Simulation summary

Sr4Ru6O18Cl (I23) | r²SCAN | Ru 4d electron count per atom (filled states) 5.6 | occupied Ru 4d band centre relative to E<sub>F</sub> -4.92 eV | Cl 3p electron count per atom (filled states) 5.7 | occupied Cl 3p band centre relative to E<sub>F</sub> -3.38 eV | O 2p electron count per atom (filled states) 4.9 | occupied O 2p band centre relative to E<sub>F</sub> -4.26 eV
Bi<sub>2</sub>Sn<sub>3</sub>Sb<sub>6</sub> (R-3m), recoil-free γ-ray resonance absorption by tin-119 | r2SCAN+rVV10 | average Mössbauer isomer shift (IS) referenced to CaSnO<sub>3</sub> or SnO<sub>2</sub> 2.84 mm/s
bromotrifluoromethane (P2<sub>1</sub>/c) | HSE06 | calculated bandgap energy 6.47 eV
AgNiS<sub>2</sub>O<sub>8</sub> (C2/m) | HSE06 | max. abs. magnetic moment per Ni atom (within atomic spheres) 1.75 μ_B | max. abs. magnetic moment per Ag atom (within atomic spheres) 0.54 μ_B
IrNi<sub>3</sub>Ge<sub>4</sub> (Pm) | r²SCAN | Im ε<sub>inter</sub> at ħω = 0.5 eV 47 | Im ε<sub>inter</sub> at ħω = 0.75 eV 31 | Im ε<sub>inter</sub> at ħω = 1 eV 27 | Im ε<sub>inter</sub> at ħω = 1.25 eV 27 | Im ε<sub>inter</sub> at ħω = 1.5 eV 25 | Im ε<sub>inter</sub> at ħω = 2 eV 20
IrFe (Pm-3m) | r²SCAN | compression modulus 256 GPa
Rb3CrF6 (Fm-3m) | r2SCAN+U | Cr–F nearest-neighbor distance 1.91 angstrom | Rb–F nearest-neighbor distance 2.61 angstrom
Hf2FePdSb2 (I-42d) | r²SCAN | cell volume per atom 19.7 Å3/atom
K<sub>2</sub>Cu(C<sub>2</sub>O<sub>4</sub>)<sub>2</sub>·4H<sub>2</sub>O (P2<sub>1</sub>/c) | r2SCAN+rVV10 shifted to the HSE06 gap | absorption threshold for vertical transitions at α = 1 μm⁻¹ 4.89 eV | calculated absorption onset energy minus bandgap 0.64 eV | absorption threshold for vertical transitions at α = 10 μm⁻¹ 5.30 eV | direct contribution to the absorption coefficient at 589 nm 0.00 per μm | η<sub>max</sub> of an ideal 0.5 μm thick solar cell (direct transitions only) 0.0 %
WScBa<sub>2</sub>O<sub>6</sub> (C2/m) | r2SCAN+U | m<sub>h</sub>* along b 0.81 mₑ | m<sub>h</sub> at 13° to [001] 31 mₑ
Ca2Mg5Zn5 (Pmmm) | r²SCAN | formation energy -0.13 eV per atom
Rh<sub>2</sub>Se<sub>3</sub> (P-31c) | r²SCAN | cell volume per atom 19.8 Å3/atom